compound & symmetry & system & functional & remark & result \\
\hline
β-Si$_{3}$N$_{4}$ (0001) facet functionalized with NH$_{2}$ at 6.0/nm² and NH at 6.0/nm² & - & Cl atom (in BCl2; bonded to B; one of 2 alike) of the adsorbed product of the step N-H* + BCl3 → N-BCl2* + HCl, θ = 0.67 nm⁻² & HSE06 ΔSCF on r²SCAN+rVV10 geometries & its lab check passed, but had no case like this; the product may have lower forms & core-level Cl 2p3/2 binding energy (from the vacuum level of the adsorbate-free surface, calibrated to one measured line) 204.18 eV \\
gas-phase reaction WF$_{6}$ + H$_{2}$O$_{2}$ → W(OOH)F$_{5}$ + HF & - & - & transition-state theory with Eckart tunneling on PBE0-D3(BJ)//ωB97X-D3(BJ) & the same calculation in ωB97M-V missed its lab check on rates & log10 of the rate constant in cm³ molecule⁻¹ s⁻¹ (100 °C, high-pressure limit) -24.9; log10 of the rate constant in cm³ molecule⁻¹ s⁻¹ (200 °C, high-pressure limit) -22.6; log10 of the rate constant in cm³ molecule⁻¹ s⁻¹ (300 °C, high-pressure limit) -21.0; log10 of the rate constant in cm³ molecule⁻¹ s⁻¹ (400 °C, high-pressure limit) -19.9 \\
H-covered Si$_{0.75}$Ge$_{0.25}$(001)-2×1, coherently strained to Si (−1.0% in-plane strain) & - & reaction H* + H* → H2(g) (recombinative desorption) at neighbouring atoms of two dimers in one row (Si-H and Si-H), 2.36 nm² surface cell & r²SCAN+rVV10 & one random arrangement of the alloy & H-H distance at the transition state (a bond that the reaction forms) 0.79 Å; Si-H distance at the transition state (a bond that the reaction breaks, shorter of two) 2.32 Å; Si-H distance at the transition state (a bond that the reaction breaks, longer of two) 2.33 Å; lower bound on the transition state's imaginary frequency 287 cm-1 \\
vacuum-separated HfO$_{2}$ (011) slab containing 8 cation planes and constructed from the non-centrosymmetric orthorhombic structure (space group Pca2_1) & - & ε$_{biaxial}$ = -3%, 1 OH⁻(ads) on P+ and 1 H⁺(ads) on P− per cell of area 35 Å², polar axis ∥ [001] & r²SCAN+rVV10 & not checked against measurements; it may have no barrier to the lower form; only metastable & mean cation Bader charge in cation layer 7 (counted from the polarization's positive face) 2.66 e; mean cation Bader charge in cation layer 8 (counted from the polarization's positive face) 2.61 e \\
reaction [In(H$_{2}$O)$_{6}$]³⁺ + C$_{2}$H$_{6}$O$_{2}$ ⇌ [In(C$_{2}$H$_{6}$O$_{2}$)(H$_{2}$O)$_{5}$]³⁺ + H$_{2}$O in aqueous solution & - & ligand, in any protonation state: ethylene glycol & ωB97M-V/SMD//B3LYP-D4 with 12 explicit outer waters plus a DLPNO-CCSD(T) correction found without them & the same calculation in ωB97M-V/SMD missed its lab check; the method's mean absolute error on like measurements is 2.3 log units; a species may have a lower form & log10 of the binding constant at 25 °C -0.9 \\
low-density a-InGaZnO$_{4}$ model with ρ = 5.53 g·cm⁻³ & - & O atom (bonded to 2 In and 1 Ga; 3.90 Å from the defect) at interstitial H (charge -1; as a hydroxyl; nearest metals Ga at 2.4 Å, In at 2.8 Å, In at 2.8 Å, Ga at 2.9 Å and Zn at 2.9 Å) & LAK on r²SCAN geometries & such values missed their lab check; a learned potential made the glass; it may ionize in a larger cell; metals trap two of the electrons, and in HSE06 such forms are almost never as stable as charge +1; includes a lasting rearrangement of the glass & quadrupole coupling C_Q of ¹⁷O 4.69 MHz \\
RhSi & Pnma & interstitial Si & RPBE & the same calculation in r2SCAN missed its lab check on diffusion in compounds; a lower path may exist & migration barrier (along a) 1.28 eV; activation energy of diffusion, formation plus migration (along a, stoichiometric crystal at 300 °C) 4.05 eV \\
hydroxylated monoclinic ZrO2(-111), with 4.5 bridging OH per nm² & - & reaction butanal → butanal* (bound by its C and its O), 1.33 nm² cell & HSE06-D3(BJ)//r²SCAN+rVV10 & r2SCAN+rVV10 missed its lab check on barriers; includes a rearrangement of the surface & activation barrier (from the adsorbed state) 0.14 eV \\
bare W(110) & - & tetrakis(dimethylamido)hafnium adsorbed on a full inhibitor layer of aniline (bound by aniline → C6H6N* + ½ H2; 2.0 per nm²), less one molecule per cell,, 1.48 nm² cell & optB88-vdW//r²SCAN+rVV10 & not checked against measurements & molecular adsorption energy (negative if bound) -2.17 eV \\
the Mo-rich antiphase boundary on (0 0 1) with displacement vector 1/3[0 0 -1] in C11b MoSi2 & - & - & PBEsol & not checked against measurements & antiphase boundary energy (at the chemical potential of elemental Si) 2.744 J/m² \\
substitutional N on the O site in amorphous In-Zn-O (In:Zn = 1:2) & - & E$_{F}$ at the conduction band edge, referenced to half the total energies of N$_{2}$ and O$_{2}$ & DD-PBE0 & a learned potential made the glass; not checked against measurements, and a related check on crystals missed & standard deviation over sites of the formation energy (charge +1) 0.36 eV; standard deviation over sites of the formation energy (charge -1) 0.28 eV \\
CH2C(CH)CH2 adsorbed on Al-terminated θ-CuAl2(001) & - & - & rev-vdW-DF2 & the surface itself rearranges & shortest bond from adsorbate C to surface Al 2.04 Å; longest C-H bond length within the adsorbate 1.11 Å; longest C-C bond length within the adsorbate 1.46 Å \\
hcp Sr & - & DFT-r2SCAN optimised crystal structure & LAK + Boltzmann transport with a constant mean free path & the same calculation in r2SCAN missed its lab check & ordinary weak-field Hall coefficient at 295 K (negative if electron-like) (field along a) 6.67 ×10⁻¹⁰ m³/C; ordinary weak-field Hall coefficient at 295 K (negative if electron-like) (field along c) 18.6 ×10⁻¹⁰ m³/C; ordinary weak-field Hall coefficient at 295 K (negative if electron-like) (averaged over directions) 10.7 ×10⁻¹⁰ m³/C \\
diamond cubic Si & - & B–vacancy pair (VSi–BSi), lowest-energy configuration for each charge state & HSE06 & - & change in formation energy at a hydrostatic volume change of -1.5% (charge 0) -224 meV; change in formation energy at a hydrostatic volume change of +1.5% (charge 0) 192 meV; change in formation energy at -2% biaxial strain in the (001) plane in the most favourable orientation (charge 0) -640 meV; change in formation energy at +2% biaxial strain in the (001) plane in the most favourable orientation (charge 0) 187 meV; change in formation energy at -1% strain under uniaxial stress along [110] in the most favourable orientation (charge 0) -240 meV; change in formation energy at +1% strain under uniaxial stress along [110] in the most favourable orientation (charge 0) 11 meV \\
interfacial P in the Rh(111)/Si$_{3}$N$_{4}$(0001) coincidence interface (beta polymorph of Si$_{3}$N$_{4}$) & - & solute replacing Rh, d = 0.9 Å from the interface plane, solute density 1/1.56 nm⁻², coincidence cell 25:3, twist 30°, ε(Si$_{3}$N$_{4}$) = 2%, 2% & r2SCAN & not checked against measurements; an idealized interface, with no sites tried inside the Si3N4 & segregation energy from a substitutional site in bulk Rh (negative if bound) -0.90 eV \\
cubic Sc$_{2}$O$_{3}$ & No. 206 & Sc-site Sb (SbSc), at the 8a Wyckoff position with 6 O nearest neighbours, average distance 2.12 Å & HSE06 & a further charge may be stable & highest stable charge 2 e; lowest stable charge 0.00 e \\
TiSi$_{2}$ & No. 70 & Ti-site Mg (MgTi), cell axes in order of increasing length a, b, c & PBEsol + defect scattering theory & not checked against measurements & residual resistivity in the dilute limit (averaged over directions) 31.0 μΩ cm per at.% \\
RuO$_{4}$ on 1 ML H-capped 4H-SiC(0001) (one H atop each top Si) & - & undissociated, 1.02 molecules/nm² & r²SCAN+rVV10 & at best metastable, as a reacted form is lower in r2SCAN+rVV10 & deformation energy of the surface 0.00 eV; deformation energy of the adsorbate 0.00 eV; interaction energy of the deformed adsorbate and surface -0.28 eV; nonlocal dispersion term of the adsorption energy -0.20 eV; zero-point energy change on adsorption 0.01 eV; highest harmonic wavenumber of the adsorbate 986 cm-1 \\
breaking of the germanium–germanium bond in Ge(SiH$_{3}$)$_{2}$(OH)-GeH$_{3}$ (a molecular model of SiGe) by the HF$_{2}$⁻ ion in water & - & with 3 extra explicit water molecules and 1 M etchant, via a direct route with no adduct, other than the lowest route identified & LC-ωPBE-D3(BJ)/SMD//B3LYP-D4 & this method missed its lab check; ωB97M-V's barriers for Ge and SiGe are far above those from measured etch rates & Gibbs energy barrier at 25 °C (largest rise from the reactants or any minimum reached first) 172.6 kJ/mol \\
reaction SiH$_{4}$* + Cl* → SiH$_{3}$* + HCl* on the Co/Si-terminated CoSi(100) surface & - & - & rev-vdW-DF2 & - & Si-H distance in the transition state (breaking bond) 2.12 Å; H-Cl distance in the transition state (forming bond) 1.43 Å; magnitude of the transition state's imaginary frequency (rigid slab) 57 cm-1; net Bader charge on the adsorbate in the transition state -0.22 e; zero-point correction to the forward barrier -0.05 eV \\
MgO & Fm-3m & interstitial H, charge +1, atom: Mg with 1 H at 1.93 Å and 6 O at 1.97 to 2.29 Å, 1.9 Å from the defect & PBEsol ΔSCF on r²SCAN geometries & such values missed their lab check, which had only other elements; the frozen core may make Mg's shifts 10 to 20% too large & core-level Mg 2p binding-energy shift (relative to the perfect crystal) 0.65 eV \\
dissociation of aqueous [ReO$_{3}$F(H$_{2}$O)$_{2}$] into [ReO$_{3}$F(OH)]⁻, H⁺ and H$_{2}$O & - & - & DLPNO-CCSD(T)/CBS//B3LYP-D4 plus ωB97M-V/SMD solvation with no outer waters and a literature proton hydration energy & the same calculation in ωB97M-V/SMD missed its lab check; the method's mean absolute error on like measurements is 4.4 log units & pKa at 25 °C 0.9 \\
amorphous oxide of In and Zn in the atomic ratio 1:1 & - & In atom (bonded to 5 O; to 6 O without the defect; 2.38 Å from the defect) at an O vacancy holding one H (charge +1; as H on metal; the missing O was bonded to 4 In; nearest metals In at 2.1 Å, In at 2.1 Å, In at 2.4 Å, In at 2.5 Å and In at 3.6 Å) & HSE06 on r²SCAN geometries & such values missed their lab check, which had only other elements; a learned potential made the glass & quadrupole coupling C_Q of ¹¹⁵In 260 MHz \\
wurtzite GaN & - & Cu at an interstitial site ($\mathrm{Cu_{i}}$), dopant-favourable growth limit, μ_Cu − μ_Cu(elemental) = -0.05 eV & r²SCAN with HSE06 band edges + a hydrogenic model with r²SCAN's band mass & a lower state may be missing; not checked against measurements & formation energy with Fermi level at valence band top (charge 0) 5.66 eV \\
gas-phase reaction SiMeCl3 + HF → SiFCl3 + CH4 & - & - & ωB97M(2)//PBE0-D3(BJ) & - & reaction enthalpy at 298 K -120.2 kJ/mol \\
gas-phase dissociation MoCp2(OMe)2⁺ → MoCp(OMe)2⁺ + Cp & - & - & ωB97M-V//ωB97X-D3(BJ) & not checked against measurements & dissociation energy at 0 K 1.99 eV \\
clean Cu(111) & - & surface Cu atom (bonded to 9 Cu, and to F of the adsorbate; level with the adsorbate-free surface's top heavy atom; one of 7 alike) beside reacted BrF3 (split into Br (on Cu) and 3 × F (on Cu)), θ = 1.14 nm⁻² & r²SCAN on r²SCAN+rVV10 geometries & other products may be lower & Bader charge of Cu (ground state) 0.19 e; Bader charge of Cu (with the core hole, counting its charge) 0.68 e; range of the initial-state Cu 2p3/2 shifts over the like atoms (highest less lowest) 0.08 eV \\
isolated neutral Ne–Ga atom pair & - & spin-polarized (unrestricted), lowest state found & scalar-relativistic PBE0 & unlike r2SCAN's & net number of unpaired spins (0.25 Å apart) 1 \\
amorphous oxide with a metal composition of In:Ga:Zn = 2:1:1 & - & Zn atom (bonded to 4 O; 3.72 Å from the defect) at interstitial H (charge -1; as a hydroxyl; nearest metals Ga at 2.4 Å, Ga at 2.7 Å, In at 2.7 Å, Ga at 2.8 Å and Ga at 3.1 Å) & r2SCAN & such values missed their lab check; a learned potential made the glass; the structure isn't a minimum in HSE06; it may ionize in a larger cell; metals trap two of the electrons, and in HSE06 such forms are almost never as stable as charge +1 & quadrupole coupling C_Q of ⁶⁷Zn -14.3 MHz; field-gradient asymmetry η 0.20 \\
methyl-terminated amorphous SiO$_{2}$ with residual OH (2.8 Si-CH$_{3}$ and 1.4 OH per nm²), a model of SiOCH & - & full inhibitor layer of phenol (bound by phenol → C6H5O* + H*, opening a bond of the surface), A = 1.45 nm², θ = 3.4 molecules nm⁻² & ωB97M-V//r²SCAN+rVV10 & r2SCAN+rVV10 missed its lab check on layers' densities and losses; one patch of a glass that a learned potential made; the layer with a gap isn't in its best packing; the slab may have a lower form; this layer may not form & reaction energy of putting back the most weakly held molecule -2.01 eV \\
t-Hf$_{0.5}$Zr$_{0.5}$O$_{2}$:Gd (P42/nmc) with 6.25% Gd on the cation sublattice and 1.56% charge-compensating V_O on the O sublattice & - & film constrained in plane to the (001) net of the polar phase, biaxially strained by +1%, own lowest-energy orientation, alloy modeled by one Hf$_{15}$Zr$_{15}$Gd$_{2}$O$_{63}$ SQS & r²SCAN+rVV10 & the tetragonal cell is distorted, and is tetragonal only on average & volume per cation site 34.49 Å³; mean in-plane stress (positive if tensile) 3.9 GPa \\
cubic BAs & - & B-site C (CB), q = +1, defect density 1×10²⁰ cm⁻³, without phonon-carrier scattering & PBEsol (partly with r²SCAN force constants) + T-matrix and Boltzmann transport & the same calculation in r2SCAN missed its lab check on dopants that give free carriers & lattice thermal conductivity at 200 K 907 W/(m K); lattice thermal conductivity at 400 K 508 W/(m K); lattice thermal conductivity at 600 K 309 W/(m K) \\